MgCdZnSe2S (C2) by DFT (LDA) (remark: doubtful: it includes the strain energy of another functional's geometry) -> alloy formation enthalpy from the Imm2 parent compounds MgCdZnS<sub>3</sub> and MgCdZnSe<sub>3</sub> 6.284 meV per atom